First-principles data

According to HSE06-D3(BJ)//r2SCAN+rVV10, the reaction O-[C6H11]* + Hf(NMe2)4 → O-Hf(NMe2)3* + [C6H11]NMe2 (Hf(NMe2)4 = tetrakis(dimethylamido)hafnium) at a full inhibitor layer of 3-hexyne (bound by hexyne + H* → C6H11*; 2.5 per nm²) on non-crystalline HfO$_{2}$ with 6.7 surface OH groups per square nanometer (lateral cell area: 1.19 nm²) (remark: not checked against measurements; an unconfirmed saddle; one patch of a glass that a learned potential made) has a transition-state energy relative to the separated reactants of 0.94 eV and an activation barrier from the adsorbed state of 1.72 eV.

At the HSE06-D3(BJ)//r2SCAN+rVV10 level, the reaction C6H13S* + H2 → HexSH + H* at a full inhibitor layer of hexanethiol (bound by HexSH + OH* → C6H13S* + H2O; 4.5 per nm²) on amorphous Al2O3 with 7.2 OH per nm² (1.11 nm² cell) (remark: r2SCAN+rVV10 missed its lab check on layers' densities and losses; one patch of a glass that a learned potential made; the slab has a lower form) shows a transition-state energy relative to the separated reactants of 1.73 eV and an energy of the separated products relative to the separated reactants of 1.43 eV.